Simulation summary

SrB2NbO6 in R-3, neutral v_O, 30-atom cell by DFT-r2SCAN → density of states within about 0.4 eV of the Fermi energy 0.363 states/eV per atom
Ta-W-Fe compound Ta3W2Fe in P4/mmm by BLYP → density of states within about 0.4 eV of the Fermi energy 0.686 states/eV per atom, spin polarisation near the Fermi level 19.10 %, largest local magnetic moment (spin contribution) 1.067 μB
1T-SiTe2, Br_Te, 1 in 18 by HSE06+D3(BJ) → density of states within about 0.4 eV of the Fermi energy 0.234 states/eV per atom
Zr-Ti-Sn compound Zr2TiSn in P4/mmm, neutral Ti_Sn, 32-atom cell by DFT-PBEsol → density of states within about 0.4 eV of the Fermi energy 1.169 states/eV per atom
Mo-Co-Rh compound Mo2Co3Rh3 in Pm by DFT-r2SCAN → density of states within about 0.4 eV of the Fermi energy 0.613 states/eV per atom, spin polarisation near the Fermi level 2.56 %, largest local magnetic moment (spin contribution) 1.348 μB
TiHf5C5N in P2/m, neutral C_i, 24-atom cell by DFT-r2SCAN → density of states within about 0.4 eV of the Fermi energy 0.170 states/eV per atom
Nb-Pb compound Nb8Pb in I4/mmm by DFT-r2SCAN → density of states within about 0.4 eV of the Fermi energy 1.006 states/eV per atom
rock-salt GaTe in Fm-3m, Pt substituting for Ga, 1 in 27 by DFT-HSE06 (remark: doubtful) → density of states within about 0.4 eV of the Fermi energy 0.367 states/eV per atom